DFT results

With r²SCAN, we obtain for Sc5AsSe5 (C2/m, no. 12) an elongation of the Wulff shape of 1.03, a flatness of the Wulff polyhedron of 1.161, a fraction of the Wulff shape covered by the predominant {hkl} family of 37 %, a weighted surface energy of the Wulff shape of 0.55 J/m2, a 5 nm particle formation energy of -1.786 eV/atom and an equilibrium morphology sphericity of 0.81.